Simulation summary

Compound, Case, Method, Remark, s-channel spin population in the atom's projector augmented-wave sphere [electrons]
amorphous InGaZnO4 of low density (5.53 g/cm³), "H atom (neighbours In at 2.23 Å (which has 5 O); nearest O at 1.76 and 2.51 Å; H at 2.27 Å) at an O vacancy holding two H (charge +1; as two H on metals; the missing O was bonded to 2 In, 1 Ga and 1 Zn; nearest metals Ga at 1.7 Å, Zn at 2.0 Å, In at 2.6 Å, In at 2.9 Å and Ga at 3.1 Å)", HSE06 on r²SCAN geometries, a learned potential made the glass; the structure isn't a minimum in HSE06; this form is never the stable one in HSE06, 0.231